DFT results

Calculations on the step AlI* + H* ⟶ HI* + Al* on the mixed Al/Ni-terminated NiAl(110) slab with RPBE//rev-vdW-DF2 (remark: this method puts whole depositions too far uphill) yield a reaction energy (each species adsorbed separately) of 2.19 eV.
With ωB97M-V//r2SCAN+rVV10, we obtain for the reaction [C2H3O2]* + AlMe2(OiPr) → Me* + [C2H3O2]AlMe(OiPr) (AlMe2(OiPr) = isopropoxodimethylaluminium) at a full inhibitor layer of acetic acid (bound by AcOH + OH* → C2H3O2* + H2O; 3.4 per nm²) on amorphous SiO2 surface bearing 4.1 OH groups per nm² (lateral cell area: 1.45 nm²) (remark: not checked against measurements; one patch of a glass that a learned potential made; the slab has a lower form) a reaction energy (from the separated reactants to the adsorbed products) of -1.99 eV and a reaction energy (from the separated reactants to the separated products) of -1.03 eV.
With optB88-vdW//rev-vdW-DF2, we obtain for NH2* → NH* + H* over Rh(111) with a NH precoverage of 6.0 per nm² (simulation cell of 1.01 nm² in the surface plane) (remark: not checked against measurements) a reaction energy (each species adsorbed separately) of 0.13 eV.
Calculations on the reaction Ir(cyclo[CH2CH2CHCHCH2CHCHCH])* → Ir* + cyclo[CH2CH2CHCHCH2CHCHCH]* on Al/Ir-terminated IrAl(110) with RPBE//rev-vdW-DF2 (remark: this method puts whole depositions too far uphill) yield a reaction energy (each species adsorbed separately) of 1.71 eV.
Calculations on Al(N(CH3)2)(CH3)(ad) dissociation to Al(N(CH3)2)(ad) + CH3(ad) over Al3Ti(110) with Al termination with RPBE//rev-vdW-DF2 (remark: this method puts whole depositions too far uphill) yield a reaction energy (each species adsorbed separately) of 0.91 eV.
Calculations on the reaction CH2CHCCH2* + O* → CH2CCHCH* + OH* on Ru(10-15) with RPBE//rev-vdW-DF2 (remark: not checked against measurements) yield a reaction energy (each species adsorbed separately) of 0.16 eV.
Calculations on the reaction MoCl5 → MoCl4* + Cl* at a full inhibitor layer of ethanethiol (bound by EtSH → C2H5S* + ½ H2; 5.9 per nm²), less one molecule per cell, on bare Mo(110) slab (lateral cell area: 1.54 nm²) with optB88-vdW//r2SCAN+rVV10 (remark: not checked against measurements; the inhibitors move aside, over an unknown barrier) yield a reaction energy (from the separated reactants to the adsorbed products) of -3.45 eV.
With optB88-vdW//rev-vdW-DF2, we obtain for the reaction chain-C6* → 2 CCC* on Al/Rh-terminated RhAl(110) (chain-C6: a chain of bare carbon atoms) (remark: not checked against measurements) a reaction energy (each species adsorbed separately) of 1.63 eV.
Calculations on the reaction CH2CH* → CH2* + CH* on W(110) with rev-vdW-DF2 (remark: not checked against measurements) yield a reaction energy (each species adsorbed separately) of -0.62 eV.
Calculations on CH2C* → CHC* + H* on Si-terminated HfSi(210) (b < c < a) with optB88-vdW//rev-vdW-DF2 (remark: not checked against measurements) yield a reaction energy (each species adsorbed separately) of 0.65 eV.
Calculations on the dissociation of adsorbed CH3CH2CH3 into adsorbed CH3CH2CH2 and H on the Al/Sc-terminated Al3Sc(111) surface with r2SCAN+rVV10//rev-vdW-DF2 (remark: not checked against measurements) yield a reaction energy (each species adsorbed separately) of 0.01 eV.
With ωB97M-V//r2SCAN+rVV10, we obtain for the reaction NH2* + PhSH → SPh* + NH3 (PhSH = benzenethiol) on a-Si3N4 surface bearing 4.3 NH2 groups and 4.3 NH groups per nm² (lateral cell area: 1.16 nm²) (remark: not checked against measurements; its edge-sharing tetrahedra may be unusually reactive; one patch of a glass that a learned potential made; the slab has a lower form) a reaction energy (from the separated reactants to the adsorbed products) of -0.38 eV, a reaction energy (from the separated reactants to the separated products) of -0.23 eV and a desorption energy of the gaseous product of 0.15 eV.
With ωB97M-V//r2SCAN+rVV10, we obtain for the reaction O-H* + Hf(NMe2)4 → O-Hf(NMe2)3* + HNMe2 (Hf(NMe2)4 = tetrakis(dimethylamido)hafnium) at a full inhibitor layer of butanal (bound by butanal + H* → C4H9O*; 3.0 per nm²) on hydroxylated m-ZrO2(-111) with 4.5 bridging OH/nm² (lateral cell area: 1.33 nm²) (remark: not checked against measurements; the separated products may be too high) a reaction energy (from the separated reactants to the separated products) of -1.11 eV.
Calculations on the loss of chlorine from SiCl3OC(CH3)(CHC(CH3)(O))* to form SiCl2OC(CH3)(CHC(CH3)(O))* and Cl* on the RuSi(110) facet (CsCl-type, Ru/Si-terminated) with RPBE//rev-vdW-DF2 (remark: not checked against measurements; a lower, chelated state may have been missed) yield a reaction energy (each species adsorbed separately) of -0.68 eV.
Calculations on the reaction Mo(CH3NCH2)(N(CH3)2)* → Mo(N(CH3)2)* + CH3NCH2* on Si-terminated tetragonal MoSi2(112) with r2SCAN+rVV10//rev-vdW-DF2 (remark: this method puts whole depositions too far uphill) yield a reaction energy (each species adsorbed separately) of 0.45 eV.
Calculations on conversion of the ring species cyclo[CH2CH2CH2CH2CH2CH2CH2CH2]* to cyclo[CH2CH2CH2CH2CH2CH2CH2CH]* with release of H* onto Ir(211) with r2SCAN+rVV10//rev-vdW-DF2 (remark: not checked against measurements) yield a reaction energy (each species adsorbed separately) of -0.85 eV.